Crystal & Space group & Case & Theory & Result \\
\hline
F & R$\bar{3}$m & under 2 GPa & vdW-DF-cx & lowest optical phonon frequency at Γ (imaginary shown as negative) 88.35 cm⁻¹ \\
Zr2PbGeS6Se2 & Cm & at 6 GPa & rVV10 & lowest optical phonon frequency at Γ (imaginary shown as negative) 45.28 cm⁻¹ \\
Sc3SeS & P2/m & on the lattice of In3SeS & SevenNet-0 (machine-learned potential) & lowest optical phonon frequency at Γ (imaginary shown as negative) 52.80 cm⁻¹ \\
WSi & P4/nmm & uniaxially strained by +1% along [100] & PBEsol & lowest optical phonon frequency at Γ (imaginary shown as negative) 169.9 cm⁻¹ \\
IrO2 & P42/mnm & - & r2SCAN & lowest optical phonon frequency at Γ (imaginary shown as negative) 179.2 cm⁻¹ \\
PtCuAl$_{6}$ & P4/mmm & - & PBEsol & lowest optical phonon frequency at Γ (imaginary shown as negative) 65.70 cm⁻¹ \\
Ba$_{3}$SnS$_{4}$ & Pmm2 & under 4 GPa & r2SCAN & lowest optical phonon frequency at Γ (imaginary shown as negative) 40.90 cm⁻¹; mean clamped-ion dielectric constant 6.521; long-wavelength index of refraction (isotropic average) 2.554 \\
ZnSbS$_{3}$ & C2/m & - & rVV10 & lowest optical phonon frequency at Γ (imaginary shown as negative) 32.20 cm⁻¹ \\
Hf$_{3}$Cu & P4/mmm & with the lattice vectors of Hf$_{3}$Pd & HSE06 & lowest optical phonon frequency at Γ (imaginary shown as negative) 83.89 cm⁻¹ \\
B2Cl3I3 & Pm & at 1.5 GPa & r²SCAN+D3(BJ) & lowest optical phonon frequency at Γ (imaginary shown as negative) 32.03 cm⁻¹ \\
Ca2Rh3As & R-3m & - & PBEsol & lowest optical phonon frequency at Γ (imaginary shown as negative) 96.45 cm⁻¹ \\
Y$_{2}$ZrInN & P4/mmm & - & PBEsol & lowest optical phonon frequency at Γ (imaginary shown as negative) 107.7 cm⁻¹; phonon-limited in-plane resistivity ρ$_{ab}$ at 300 K 38.63 μΩ-cm; c-axis electron-phonon resistivity at 300 K 47.29 μΩ-cm; λ$_{ep}$ 0.450; electron MFP at 300 K 4.346 nm \\
anti-CdI2-type Ti$_{2}$O & - & - & PET-OMat-S (machine-learned potential) & lowest optical phonon frequency at Γ (imaginary shown as negative) 152.3 cm⁻¹ \\
infinite-layer LaNiO$_{2}$ & - & biaxially strained by -2% in the (100) plane & PBEsol & lowest optical phonon frequency at Γ (imaginary shown as negative) 112.9 cm⁻¹ \\
SiS$_{2}$ & P6$_{3}$22 & - & rev-vdW-DF2 & lowest optical phonon frequency at Γ (imaginary shown as negative) -179.9 cm⁻¹ \\
GeSn$_{9}$ & R3m & biaxially strained by +3% in the (0001) plane & r2SCAN & lowest optical phonon frequency at Γ (imaginary shown as negative) 27.51 cm⁻¹ \\